Computed values

Calculations on Nb5SbO6 (I4/mmm) with PBEsol (remark: doubtful: the cell and its end members may not have kept one structure) yield a mixing enthalpy with respect to Pm-3m NbO and Pm-3m SbO of 63.85 meV per atom.